Simulation summary

gaseous Pt(vtms)(CO)2⁺, doublet, cation of: dicarbonyl(vinyltrimethylsilane)platinum by ωB97X-D3(BJ) => Hirshfeld charge q(Pt) 0.39 e, Hirshfeld charge on the vinyltrimethylsilane ligand 0.28 e, minimum Hirshfeld charge on a single CO ligand 0.16 e, maximum Hirshfeld partial charge among the CO ligands 0.17 e, Hirshfeld spin population on the Pt atom 0.57, Hirshfeld spin population on the vinyltrimethylsilane ligand 0.25